InSbTe<sub>2</sub> (R-3m) by HISS => calculated VBM–CBM gap 0.0 eV
Ag<sub>4</sub>Cu, (001)-oriented slab, thickness ≈ 11 Å, indexed as {103} in the underlying tetragonal cell by HISS => near-Fermi-level density of states (DOS, window half-width ≈ 0.2 eV) 0.220 states/eV per atom
Sc3PtZn3Si2 (P-62m) by DFT (PBEsol) => near-Fermi-level density of states (DOS, window half-width ≈ 0.2 eV) 0.411 states/eV per atom, Voigt–Reuss–Hill shear modulus 58.01 GPa, VRH Young's modulus 149.1 GPa, elastic stiffness constant C<sub>11</sub> 179.7 GPa, elastic stiffness constant C<sub>12</sub> 51.63 GPa, elastic stiffness constant C<sub>13</sub> 105.5 GPa
Ti<sub>5</sub>MoBi<sub>2</sub> (I4/mmm) by optB88-vdW => near-Fermi-level density of states (DOS, window half-width ≈ 0.4 eV) 0.951 states/eV per atom